{"formula": "Pb4Sb6S13", "sg": "#1", "case": "at 0.5 GPa", "xc": "r²SCAN+rVV10", "lattice parameter a [Å]": 4.001, "b-axis lattice constant [Å]": 16.38, "unit-cell edge length c [Å]": 17.36, "density [g/cm^3]": 5.831, "mean nearest-neighbor separation [Å]": 2.560, "shortest Sb–X distance (X in the first shell) [Å]": 2.425, "measured": "Pb4Sb6S13 (robinsonite, triclinic, P-1) at ambient pressure: density = 5.63 g/cm³ (direct density measurement)"}
{"formula": "NaZn2AlSe4", "sg": "Ama2", "xc": "DFT-PBEsol", "density [g/cm^3]": 4.233, "mean nearest-neighbor separation [Å]": 2.435, "lattice parameter a [Å]": 7.984, "b-axis lattice constant [Å]": 8.151, "unit-cell edge length c [Å]": 11.97}